Simulation summary

Sn2PNCl2, free-standing 2D crystal by PBEsol -> formation enthalpy -0.2 eV atom⁻¹
scandium orthoaluminate [R3c, rhombohedral] by PBE -> calculated band gap 4.7 eV
wurtzite magnesium telluride by MACE-MPA-0 (machine-learned potential) -> bulk modulus K 34 GPa
Ge7Si3 [R3m, rhombohedral] by SevenNet-l3i5 (machine-learned potential) -> formation enthalpy 0.0 eV atom⁻¹
Ta4NbN5 [Amm2, orthorhombic], -2% biaxial strain in the (001) plane by CHGNet 0.3.0 (machine-learned potential) -> average volume per atom 11 Å3/atom
ZrPtS4 [P2/m, monoclinic], -1.2% uniaxial strain along [010] by PBE+D3(BJ) -> maximum first-shell S–neighbour separation r_max 2.549 Å, mean strain normal to the load axis 0.371 %
CaPbTi2O6 [P4mm], +2.4% uniaxial strain along [110], other dimensions held by LDA -> energy relative to the unstrained structure 6.467 meV atom⁻¹, uniaxial normal stress (compression negative) 7.280 GPa
Hf2ZrMoN4 [P4mm, tetragonal] by PET-OMat-S (machine-learned potential) (remark: without LO-TO splitting) -> highest Γ-point phonon frequency 625 cm-1
rock salt magnesium sulphide [Fm-3m, cubic], -2% biaxial strain in the (001) plane by GW (G₀W₀@PBEsol) -> calculated lowest direct bandgap 5.356 eV
ZrSiC2 [P3m1, trigonal], P3m1 order with 38% unlike pairs by PET-OMat-S (machine-learned potential) -> average volume per atom 14 Å3/atom
cadmium(II) selenide, free-standing 2D crystal by HSE06@PBE -> ionization energy 5.5 eV
Y2Ga3N5 [I4/mmm, tetragonal] by PET-OMat-S (machine-learned potential) -> average volume per atom 12 Å3/atom